First-principles data

Formula & Symmetry & Method & Result \\
\hline
Y8Mg & Fmmm & r2SCAN & saturation magnetic polarisation J$_{s}$ 0.00 T; spin polarization of the density of states at the Fermi level 25 % \\
TlFeAlF$_{6}$ & #5 & r2SCAN+U & saturation magnetic polarisation J$_{s}$ 0.32 T \\
Co$_{22}$B$_{6}$Sb & #225 & r2SCAN & saturation magnetic polarisation J$_{s}$ 1.35 T; spin polarization of the density of states at the Fermi level -41 % \\
La$_{8}$RuPd$_{2}$ & #12 & r2SCAN & saturation magnetic polarisation J$_{s}$ 0.036 T; spin polarization of the density of states at the Fermi level 20 % \\
Li$_{6}$TcO$_{6}$ & #2 & r2SCAN & saturation magnetic polarisation J$_{s}$ 0.094 T; spin polarization of the density of states at the Fermi level 100 % \\
Na2PaSb2Se6 & C2/m & r2SCAN+rVV10 & saturation magnetic polarisation J$_{s}$ 0.038 T \\
Ca$_{2}$NiIr$_{3}$ & #166 & r2SCAN & saturation magnetic polarisation J$_{s}$ 0.067 T; spin polarization of the density of states at the Fermi level 3 % \\
Fr$_{3}$Mn$_{2}$I$_{8}$ & #166 & r2SCAN+U+rVV10 & saturation magnetic polarisation J$_{s}$ 0.17 T; spin polarization of the density of states at the Fermi level 100 % \\
F8 Na1 Sr2 U1 & I4/mmm & r2SCAN+U & saturation magnetic polarisation J$_{s}$ 0.19 T \\
NaCoCrSe$_{3}$ & #11 & r2SCAN & saturation magnetic polarisation J$_{s}$ 0.008 T; spin polarization of the density of states at the Fermi level 53 % \\
GdVB$_{4}$ & #55 & r2SCAN & saturation magnetic polarisation J$_{s}$ 1.32 T; spin polarization of the density of states at the Fermi level -26 % \\
V$_{6}$GaSi & #200 & r2SCAN & saturation magnetic polarisation J$_{s}$ 0.26 T; spin polarization of the density of states at the Fermi level -41 % \\
SrInUBr6 & P-31c & r2SCAN+U & saturation magnetic polarisation J$_{s}$ 0.097 T \\
AcVOSe$_{2}$ & #12 & r2SCAN & saturation magnetic polarisation J$_{s}$ 0.23 T; spin polarization of the density of states at the Fermi level 68 % \\
Hf$_{2}$MnRu & #123 & r2SCAN & saturation magnetic polarisation J$_{s}$ 0.31 T; spin polarization of the density of states at the Fermi level -34 % \\
CaTi$_{3}$O(PO$_{4}$)$_{3}$ & #11 & r2SCAN+U & saturation magnetic polarisation J$_{s}$ 0.047 T \\